Calculated properties

When monoclinic Sr8Ge3N4 (Cc) is calculated with r²SCAN+rVV10, the effective mass of electrons is 0.18 m_e.